DFT results

When Cl6 K1 Mg1 Sb1 in P312, trigonal is calculated with hybrid DFT (HSE06), the single-crystal elastic constant C44 is 6.08 GPa, the ν_VRH is 0.323, the longitudinal sound speed in the polycrystalline material is 3.170 km/s, the isotropic aggregate VS is 1.621 km/s and the elastic-constant Debye temperature TD is 173.2 K.
We ran SevenNet-0 (machine-learned potential) on Al1 Au1 Ni1 Zr1 in P-3m1, trigonal and found that its single-crystal elastic constant C44 is 29.64 GPa, its ν_VRH is 0.403, its longitudinal sound speed in the polycrystalline material is 4.335 km/s, its isotropic aggregate VS is 1.746 km/s and its elastic-constant Debye temperature TD is 229.1 K.
When Ti2Co3Al2 in R3m is calculated with PET-OMat-S (machine-learned potential), the single-crystal elastic constant C44 is 31.44 GPa, the ν_VRH is 0.404, the longitudinal sound speed in the polycrystalline material is 5.301 km/s, the isotropic aggregate VS is 2.128 km/s and the elastic-constant Debye temperature TD is 301.5 K.
When Mg2 Rh2 Si1 in P4/mbm, tetragonal is calculated with PET-OMat-S (machine-learned potential), the single-crystal elastic constant C44 is 39.96 GPa, the ν_VRH is 0.340, the longitudinal sound speed in the polycrystalline material is 5.461 km/s, the isotropic aggregate VS is 2.688 km/s and the elastic-constant Debye temperature TD is 354.6 K.
When Cu1 Nb1 Pt1 in P-6m2, hexagonal is calculated with MACE-MPA-0 (machine-learned potential), the single-crystal elastic constant C44 is 34.38 GPa, the ν_VRH is 0.360, the longitudinal sound speed in the polycrystalline material is 4.967 km/s, the isotropic aggregate VS is 2.326 km/s and the elastic-constant Debye temperature TD is 314.7 K.
When molybdenum trioxide (MoO₃) in P4/nmm, tetragonal is calculated with PET-OMAD-S (machine-learned potential), the single-crystal elastic constant C44 is 40.01 GPa, the ν_VRH is 0.237, the longitudinal sound speed in the polycrystalline material is 6.766 km/s, the isotropic aggregate VS is 3.972 km/s and the elastic-constant Debye temperature TD is 542.9 K. Measurements on MoO3 (Pnma) find a Debye temperature of 340 K (calorimetric, specific heat).
We ran PET-OMat-S (machine-learned potential) on B2 Ir3 Y1 in P6/mmm, hexagonal and found that its single-crystal elastic constant C44 is 126.6 GPa, its ν_VRH is 0.300, its longitudinal sound speed in the polycrystalline material is 5.322 km/s, its isotropic aggregate VS is 2.845 km/s and its elastic-constant Debye temperature TD is 396.7 K.
When SrNi2Zn3 in P6/mmm is calculated with PET-OMat-S (machine-learned potential), the single-crystal elastic constant C44 is 45.51 GPa, the ν_VRH is 0.298, the longitudinal sound speed in the polycrystalline material is 4.375 km/s, the isotropic aggregate VS is 2.346 km/s and the elastic-constant Debye temperature TD is 303.9 K.
When Ag2 Pd3 Y3 in P6₃/mcm, hexagonal is calculated with PET-OMAD-S (machine-learned potential), the single-crystal elastic constant C44 is 4.73 GPa and the ν_VRH is 0.403.
When Mo2 Ru1 V3 in P4/mmm, tetragonal is calculated with MACE-MPA-0 (machine-learned potential), the single-crystal elastic constant C44 is 67.44 GPa, the ν_VRH is 0.351, the longitudinal sound speed in the polycrystalline material is 6.774 km/s, the isotropic aggregate VS is 3.241 km/s and the elastic-constant Debye temperature TD is 447.5 K.
We ran SevenNet-0 (machine-learned potential) on barium cuprate (BaCuO₂) in P4/mmm, tetragonal and found that its single-crystal elastic constant C44 is 44.96 GPa, its ν_VRH is 0.267, its longitudinal sound speed in the polycrystalline material is 5.125 km/s, its isotropic aggregate VS is 2.889 km/s and its elastic-constant Debye temperature TD is 382.7 K.
When Mg2 Rh2 Zn1 in P4/mbm, tetragonal is calculated with PET-OMat-S (machine-learned potential), the single-crystal elastic constant C44 is 45.60 GPa, the ν_VRH is 0.312, the longitudinal sound speed in the polycrystalline material is 4.899 km/s, the isotropic aggregate VS is 2.559 km/s and the elastic-constant Debye temperature TD is 334.4 K.
We ran PET-MAD-S 1.6 (machine-learned potential) on Bi1 Pd2 in P-62m, hexagonal and found that its single-crystal elastic constant C44 is 11.43 GPa, its ν_VRH is 0.436, its longitudinal sound speed in the polycrystalline material is 3.247 km/s, its isotropic aggregate VS is 1.090 km/s and its elastic-constant Debye temperature TD is 138.8 K.
We ran MACE-MPA-0 (machine-learned potential) on ordered RuGe₀.₅Sn₀.₅ in P4/mmm, tetragonal and found that its single-crystal elastic constant C44 is 55.80 GPa, its ν_VRH is 0.351, its longitudinal sound speed in the polycrystalline material is 5.196 km/s, its isotropic aggregate VS is 2.492 km/s and its elastic-constant Debye temperature TD is 336.4 K.
We ran PET-OMat-S (machine-learned potential) on europium hydride bromide (EuHBr) in P4/nmm, tetragonal and found that its single-crystal elastic constant C44 is 23.07 GPa and its ν_VRH is 0.219.
We ran MACE-MPA-0 (machine-learned potential) on Ag1 Al2 Ti1 in I-4m2, tetragonal and found that its single-crystal elastic constant C44 is 51.78 GPa, its ν_VRH is 0.309, its longitudinal sound speed in the polycrystalline material is 5.672 km/s, its isotropic aggregate VS is 2.983 km/s and its elastic-constant Debye temperature TD is 392.3 K.
We ran SevenNet-0 (machine-learned potential) on Ag1 La1 O8 S2 in P-3m1, trigonal and found that its single-crystal elastic constant C44 is 1.64 GPa and its ν_VRH is 0.445.
When Ca1 Cu4 Ni2 in I4/mmm, tetragonal is calculated with MACE-MPA-0 (machine-learned potential), the single-crystal elastic constant C44 is 40.14 GPa, the ν_VRH is 0.317, the longitudinal sound speed in the polycrystalline material is 4.800 km/s, the isotropic aggregate VS is 2.486 km/s and the elastic-constant Debye temperature TD is 344.3 K.
We ran MEAM (force field) on Cu6 Pt1 in R-3, rhombohedral and found that its single-crystal elastic constant C44 is 39.81 GPa, its ν_VRH is 0.361, its longitudinal sound speed in the polycrystalline material is 4.388 km/s, its isotropic aggregate VS is 2.045 km/s and its elastic-constant Debye temperature TD is 296.9 K.
When Ge2 La1 Pt1 Rh1 in P4/nmm, tetragonal is calculated with MACE-MPA-0 (machine-learned potential), the single-crystal elastic constant C44 is 45.57 GPa, the ν_VRH is 0.347, the longitudinal sound speed in the polycrystalline material is 4.065 km/s, the isotropic aggregate VS is 1.965 km/s and the elastic-constant Debye temperature TD is 244.5 K.
When Pd1 Rh1 Sc2 in Immm, orthorhombic is calculated with PET-MAD-S 1.6 (machine-learned potential), the single-crystal elastic constant C44 is 46.10 GPa, the ν_VRH is 0.342, the longitudinal sound speed in the polycrystalline material is 4.994 km/s, the isotropic aggregate VS is 2.450 km/s and the elastic-constant Debye temperature TD is 317.5 K.
We ran PET-OMat-S+D3(BJ) (machine-learned potential) on Au1 H1 La1 P1 in P3m1, trigonal and found that its single-crystal elastic constant C44 is 58.54 GPa, its ν_VRH is 0.269, its longitudinal sound speed in the polycrystalline material is 4.201 km/s, its isotropic aggregate VS is 2.362 km/s and its elastic-constant Debye temperature TD is 303.5 K.
We ran PET-MAD-S 1.6 (machine-learned potential) on Mg3 Pd2 Ru1 Sn3 in P-62m, hexagonal and found that its single-crystal elastic constant C44 is 46.23 GPa, its ν_VRH is 0.294, its longitudinal sound speed in the polycrystalline material is 4.408 km/s, its isotropic aggregate VS is 2.380 km/s and its elastic-constant Debye temperature TD is 299.8 K.
We ran PET-OMat-S (machine-learned potential) on In1 Pt2 Sc3 in P4/mmm, tetragonal and found that its single-crystal elastic constant C44 is 49.62 GPa, its ν_VRH is 0.321, its longitudinal sound speed in the polycrystalline material is 4.128 km/s, its isotropic aggregate VS is 2.118 km/s and its elastic-constant Debye temperature TD is 261.7 K.
We ran PET-OMat-S (machine-learned potential) on Ag1 In1 Y4 in P4/mmm, tetragonal and found that its single-crystal elastic constant C44 is 40.83 GPa, its ν_VRH is 0.278, its longitudinal sound speed in the polycrystalline material is 3.805 km/s, its isotropic aggregate VS is 2.109 km/s and its elastic-constant Debye temperature TD is 229.9 K.
We ran PET-MAD-S 1.6 (machine-learned potential) on Al2 In1 N4 Sc1 in R-3m, rhombohedral and found that its single-crystal elastic constant C44 is 140.4 GPa and its ν_VRH is 0.224.
We ran EAM (force field) on Ag1 Cu2 Ni1 in R-3m, rhombohedral and found that its single-crystal elastic constant C44 is 27.22 GPa, its ν_VRH is 0.382, its longitudinal sound speed in the polycrystalline material is 4.107 km/s, its isotropic aggregate VS is 1.793 km/s and its elastic-constant Debye temperature TD is 254.1 K.
When B2 Mn1 O6 Ti1 in R-3, rhombohedral is calculated with MACE-MPA-0 (machine-learned potential), the single-crystal elastic constant C44 is 48.61 GPa and the ν_VRH is 0.291.
We ran MACE-MPA-0 (machine-learned potential) on MgNiP in P4/nmm and found that its single-crystal elastic constant C44 is 37.97 GPa, its ν_VRH is 0.327, its longitudinal sound speed in the polycrystalline material is 6.008 km/s, its isotropic aggregate VS is 3.045 km/s and its elastic-constant Debye temperature TD is 419.2 K.
When Co1 Ga5 Rh4 in P4/mmm, tetragonal is calculated with PET-OMat-S (machine-learned potential), the single-crystal elastic constant C44 is 69.85 GPa, the ν_VRH is 0.344, the longitudinal sound speed in the polycrystalline material is 5.030 km/s, the isotropic aggregate VS is 2.454 km/s and the elastic-constant Debye temperature TD is 343.6 K.
When Al3 Pd1 Ta2 in P6₃/mmc, hexagonal is calculated with EAM (force field) (remark: doubtful: it relaxed to a cell whose proportions differ from the given one's by over 8%), the single-crystal elastic constant C44 is 20.70 GPa, the ν_VRH is 0.402, the longitudinal sound speed in the polycrystalline material is 4.370 km/s, the isotropic aggregate VS is 1.768 km/s and the elastic-constant Debye temperature TD is 232.2 K.
We ran DFT-PBEsol on Sc3IrGa5 in P-62m and found that its single-crystal elastic constant C44 is 86.62 GPa, its ν_VRH is 0.242, its longitudinal sound speed in the polycrystalline material is 5.276 km/s, its isotropic aggregate VS is 3.076 km/s and its elastic-constant Debye temperature TD is 394.9 K.